Calculated properties

DD-PBE0 on HSE06 geometries predicts that a nearest-neighbor Va_Zr–W_Hf pair in HfZrO4 [Pc] (polar orthorhombic phase, Hf and Zr in alternate (001) planes, charge -3, spin 1/2, about C1 symmetry, nucleus: Zr with 7 O at 2.04 to 2.25 Å, 3.47 Å from the atom with the most spin) (remark: not checked against measurements) has a ⁹¹Zr nuclear quadrupole coupling constant (NQCC) of 17.2 MHz.

r²SCAN+rVV10 gives the etch step (*O)3SiF + CF2(g) → (*O)2SiF-CF2-*O (CF2 inserting into the Si-O back bond) on a-SiO2 with F at an areal density of 4.1 × 10¹⁴ cm⁻² (site Si initially bonded to F (1.56 Å), O (1.61 Å), O (1.62 Å) and O (1.64 Å), breaking the 1.62 Å bond, 1.45 nm² cell) (remark: one patch of a glass that a learned potential made; one site of one small amorphous model; the surface is metastable, as it has a lower form) a Si-C distance at the transition state (a bond that the reaction forms) of 1.96 Å, a O-C distance at the transition state (a bond that the reaction forms) of 2.00 Å and a silicon–oxygen separation in the transition state for the bond that breaks of 1.81 angstrom.

r²SCAN gives a Ge dangling bond (backed by two Ge and one Si) with P in place of the Ge near the interface of SiO2 on relaxed Si0.25Ge0.75(001) (0.5 Å into the Si0.25Ge0.75 from interface 2) (remark: one site in one model; shallow levels aren't counted) a stable charge state for EF from EV to EC in Si0.25Ge0.75 of 0.00 e.

GGA-PBEsol gives Nb substituting for Rh at the Σ3 (112)[1-10] symmetric tilt grain boundary in RhAl with the CsCl structure (Γ = 1/0.87 atoms/nm²) (remark: not checked against measurements) an E_seg at the most stable segregation site, relative to a substitutional site in bulk RhAl (negative if bound) of -1.00 eV.